First-principles data

Li2ZrSeO6 (space group R-3), on the lattice of Li2ZrTeO6 | r2SCAN | computed smallest direct gap 2.601 eV
calcite-type sodium nitrate | r2SCAN | computed smallest direct gap 3.848 eV
Rb4HCl3 (space group P4/mmm) | PBE0@PBE | computed smallest direct gap 5.312 eV
AuBr (space group P42/ncm), -2.4% biaxial strain in the (001) plane | PBE+D3(BJ) | computed smallest direct gap 1.401 eV
W2Se3Te, sheet, +1% biaxial strain in its plane | r2SCAN+rVV10 | computed smallest direct gap 1.411 eV
PbClBr (space group P4/nmm) | HSE06@PBE | computed smallest direct gap 3.852 eV
δ-MgB2H8, +0.5% biaxial strain in the (100) plane | HSE06@PBE | computed smallest direct gap 6.648 eV
ordered SrHf0.5Zr0.5O3 (space group P4/mbm), -2.4% biaxial strain in the (001) plane | PBE | computed smallest direct gap 3.880 eV
zinc-blende scandium phosphide | LDA | computed smallest direct gap 1.472 eV [measured: ScP (Fm-3m): band gap = 1.1 eV (p to d gap)]
Pb3Sn2ZnS6 (space group P4mm) | LAK | computed smallest direct gap 0.685 eV
ordered Ge0.5Si0.5O2 (space group P6_3), -3% biaxial strain in the (0001) plane | HSE06@PBE | computed smallest direct gap 6.271 eV
K3RbSeTe4 (space group Imm2) | HSE06 | computed smallest direct gap 1.190 eV
MgZnTe2O8 (space group P2) | HSE06@PBE | computed smallest direct gap 2.894 eV
Ru4Ge3C (space group R3), +1.5% uniaxial strain along [0001], other dimensions held | HSE06@PBE (remark: doubtful: the step to a band edge, which was taken from another method's bands, may not hold here) | computed smallest direct gap 0.557 eV
K2RbBiI6 (space group Fm-3m) | LDA | computed smallest direct gap 2.768 eV
Cd3Zn3S5Se (space group Cm), +1% biaxial strain in the (001) plane | PBE0@PBE | computed smallest direct gap 3.053 eV